DFT results

Calculations on thallium gallium arsenide (TlGaAs2) (space group P4/mmm, No. 123) (same cell size and shape as TlInAs2) with DFT (PBEsol) yield a mean distance to the nearest neighbour of 2.794 Å and a mean distance from the Ga site to its 8 nearest neighbours of 2.929 Å. Calculations on scandium indium gallium oxide (Sc2InGaO6) (space group R3, No. 146) ([0001]–[11-20] shear strain: +3%) with DFT (PBEsol) yield a mean distance to the nearest neighbour of 2.011 Å, a shortest distance from O to its first shell of neighbours of 1.945 Å and a longest distance from O to its first shell of neighbours of 2.280 Å. Calculations on spinel MnCr2S4 (same cell size and shape as HgCr2S4) with DFT (PBE) yield a mean distance to the nearest neighbour of 2.455 Å and a mean distance from the Mn site to its 4 nearest neighbours of 2.450 Å. Calculations on magnesium mercury sulfide (MgHg4S5) (space group I-4m2, No. 119) (same cell size and shape as CdHg4S5) with DFT (PBEsol) yield a mean distance to the nearest neighbour of 2.531 Å and a mean distance from the Mg site to its 4 nearest neighbours of 2.470 Å.